Simulation summary

At the r2SCAN+D3(BJ) level, Bi$_{2}$Se$_{2}$Te [#71] shows an energy difference ΔE with respect to the R$\bar{3}$m phase of 67.68 meV/atom.

According to r2SCAN+rVV10, BSe [P-3m1] has an energy difference ΔE with respect to the R$\bar{3}$m phase of 3.12 meV/atom.

According to DFT-HSE06, ordered Mg$_{0.5}$Cd$_{0.5}$O [#160] (remark: doubtful: it includes the strain energy of another functional's geometry) has an energy difference ΔE with respect to the R$\bar{3}$m phase of 60.78 meV/atom.

According to DFT-PBEsol, Ba2STe [P4/mmm] has an energy difference ΔE with respect to the R$\bar{3}$m phase of 60.61 meV/atom.

At the PET-OMAD-S (machine-learned potential) level, Y$_{2}$C [#164] shows an energy difference ΔE with respect to the R$\bar{3}$m phase of 8.53 meV/atom.

According to WC, ordered MgS$_{0.5}$Se$_{0.5}$ [#122] (remark: doubtful: it includes the strain energy of another functional's geometry) has an energy difference ΔE with respect to the R$\bar{3}$m phase of 56.81 meV/atom.

According to DFT-r2SCAN, monoclinic NaN$_{3}$ has an energy difference ΔE with respect to the R$\bar{3}$m phase of -1.73 meV/atom.

At the DFT-PBEsol level, ordered CaSe$_{0.5}$Te$_{0.5}$ [#160] shows an energy difference ΔE with respect to the R$\bar{3}$m phase of 73.12 meV/atom.

According to DFT-HSE06, ordered SrSe$_{0.5}$Te$_{0.5}$ [#123] (remark: doubtful: it includes the strain energy of another functional's geometry) has an energy difference ΔE with respect to the R$\bar{3}$m phase of 24.89 meV/atom.

At the HSE06+D3(BJ) level, GaS [#194] (initially NiAs-type) (remark: doubtful: it includes the strain energy of another functional's geometry) shows an energy difference ΔE with respect to the R$\bar{3}$m phase of 341.2 meV/atom.

At the DFT (LDA) level, SiP [#186] (remark: doubtful: it includes the strain energy of another functional's geometry) shows an energy difference ΔE with respect to the R$\bar{3}$m phase of 115.4 meV/atom.

At the PET-MAD-S 1.6 (machine-learned potential) level, AlAgS$_{2}$ [#160] shows an energy difference ΔE with respect to the R$\bar{3}$m phase of 21.57 meV/atom.

According to DFT (LDA), ordered Sr$_{0.5}$Ca$_{0.5}$O [#141] (remark: doubtful: it includes the strain energy of another functional's geometry) has an energy difference ΔE with respect to the R$\bar{3}$m phase of 7.44 meV/atom.